First-principles data

Task: estimate the HISS result for near-interface N vacancy in Si2N2O/Si(001) (4.6 Å into the amorphous Si2N2O from interface 2, site bonded to 3 Si, EF at the VBM of Si, vs. N2 molecules) (remark: one site in one model; not checked against measurements).
Answer: formation energy (charge +1) 1.12 eV, formation energy (charge 0) 3.20 eV and formation energy (charge -1) 4.35 eV

Task: estimate the DFT-HSE06 result for substitutional F at the O site in low-density amorphous InGaZnO4 (ρ = 4.75 g/cm³) (parent site O, CN = 3: Zn 2.06 Å, In 2.07 Å, In 2.09 Å, Fermi level: CBM, references: ½F2, ½O2) (remark: a learned potential made the glass; not checked against measurements; one site in one model).
Answer: formation energy (charge +1) -0.93 eV and formation energy (charge -1) -1.07 eV

Q: What does harmonic transition-state theory on rev-vdW-DF2 give for C2H5(ads) → CH3(ads) + CH2(ads) on hexagonal MoSi2(10-11) (Si termination) (remark: this method missed its lab check on barriers)?
A: The log10 of the forward rate constant in s⁻¹ (200 °C) is -8.2, the log10 of the forward rate constant in s⁻¹ (300 °C) is -4.4, the log10 of the forward rate constant in s⁻¹ (400 °C) is -1.8 and the log10 of the backward rate constant in s⁻¹ (300 °C, per site at unit coverages) is -6.8.

Q: What does DFT-r2SCAN give for the Σ13 (431)[-111] symmetric tilt grain boundary in bcc V (remark: this method missed its lab check)?
A: The grain boundary energy is 1.05 J/m² and the excess volume per area is -0.02 Å.

Q: What does LAK on r2SCAN geometries give for an O atom (bonded to 4 In at 2.11 to 2.34 Å) in amorphous In-Zn oxide (In:Zn = 5:1) (defect-free, quenched sample 1) (remark: such values missed their lab check; a learned potential made the glass)?
A: The quadrupole coupling C_Q of ¹⁷O is 2.51 MHz.

Task: estimate the harmonic transition-state theory on r2SCAN+rVV10//rev-vdW-DF2 result for the reaction CH4* → CH3* + H* on Si-terminated IrSi(011) (axes b < a < c) (remark: the same calculation in rev-vdW-DF2 missed its lab check on barriers).
Answer: log10 of the forward rate constant in s⁻¹ (200 °C) 1.4, log10 of the forward rate constant in s⁻¹ (300 °C) 2.9, log10 of the forward rate constant in s⁻¹ (400 °C) 4.0, log10 of the backward rate constant in s⁻¹ (300 °C, per site at unit coverages) -1.3 and log10 of the reaction probability per collision from the gas (300 °C) -8.0

Task: estimate the HSE06 on r2SCAN geometries result for an In atom (neighbours O at 2.14, 2.17, 2.25, 2.32 and 2.41 Å; H at 1.81 Å; nearest metal Zn at 3.06 Å; 1.81 Å from the defect) at an O vacancy holding two H (charge 0; as two H on metals; the missing O was bonded to 4 In; nearest metals In at 2.1 Å, In at 2.2 Å, In at 2.2 Å, In at 2.3 Å and Zn at 3.5 Å) in a-InZnO (In:Zn = 1:1) (remark: such values missed their lab check, which had only other elements; a learned potential made the glass).
Answer: quadrupole coupling C_Q of ¹¹⁵In -317 MHz and field-gradient asymmetry η 0.46

Task: estimate the PBEsol on HSE06 geometries result for the model's 4 O atoms bonded to two In and two Zn in the amorphous InGaZnO4 in a stack of a-SiO2/a-InGaZnO4 stack (remark: atoms' shifts narrowly missed their lab check; one small model of the interface).
Answer: mean initial-state O 1s binding-energy shift (relative to the mean line inside the amorphous InGaZnO4) -0.07 eV, lowest initial-state O 1s binding-energy shift (relative to the mean line inside the amorphous InGaZnO4) -0.42 eV and highest initial-state O 1s binding-energy shift (relative to the mean line inside the amorphous InGaZnO4) 0.44 eV

Task: estimate the harmonic transition-state theory on rev-vdW-DF2 result for the reaction CN* → C* + N* on Al-terminated θ-CuAl2(001) (remark: this method missed its lab check on barriers; the surface itself rearranges).
Answer: log10 of the forward rate constant in s⁻¹ (200 °C) -2.2, log10 of the forward rate constant in s⁻¹ (300 °C) 0.4, log10 of the forward rate constant in s⁻¹ (400 °C) 2.2 and log10 of the backward rate constant in s⁻¹ (300 °C, per site at unit coverages) -6.3

Q: What does PBEsol + Boltzmann transport with a constant mean free path give for La2MgCu2 (No. 127) (relaxed using the r2SCAN functional) (remark: the same calculation in r2SCAN missed its lab check)?
A: The ordinary weak-field Hall coefficient at 295 K (negative if electron-like) (field along a) is -1.06 ×10⁻¹⁰ m³/C, the ordinary weak-field Hall coefficient at 295 K (negative if electron-like) (field along c) is -3.17 ×10⁻¹⁰ m³/C and the ordinary weak-field Hall coefficient at 295 K (negative if electron-like) (averaged over directions) is -1.76 ×10⁻¹⁰ m³/C.

Task: estimate the DFT-r2SCAN result for a substitutional B atom next to a substitutional In atom in Si (charge -1, C3v symmetry, local vibrational mode: the only one, 2-fold degenerate).
Answer: isotope shift of the harmonic wavenumber (¹⁰B in place of ¹¹B at the defect's B) 25.7 cm-1

Task: estimate the DFT-PBEsol result for Mg at an interstitial site in zircon (ZrSiO4) (at the lowest point of the migration energy curve) (remark: not checked against measurements).
Answer: relaxation volume (charge +2, Fermi level at the valence band top) 8.4 Å³ and relaxation volume (charge +2, Fermi level at the conduction band bottom) 16.7 Å³